With HSE, we obtain for orthorhombic Sn2Ti3O10 in Cmm2, orthorhombic a theoretical band-gap energy of 3.4 eV. With GW (G₀W₀@r²SCAN), we obtain for trigonal Bi2SrO6 in P-31m, trigonal a theoretical band-gap energy of 3.1 eV. Measurements on it find an optical gap of 2.0 eV (diffuse reflectance).